Calculated properties

crystal, space group, case, method, remark, electronic DOS in a window of about ±0.2 eV centered on the Fermi energy [states/eV per atom]
PdTaF6, Fm-3m, at 6 GPa, DFT-r2SCAN, "doubtful: the average over energy may be far from the value at the Fermi level itself, and can even change the other way", 0.934